Simulation summary

| compound | space group | theory | splitting of the conduction edge between the spins [eV] |
|---|---|---|---|
| SrCu₃Mn₄O₁₂ | No. 204 | HSE | 1.30 |
| ludwigite-type Cu₂FeO₂(BO₃) | - | r²SCAN+U | 0.00 |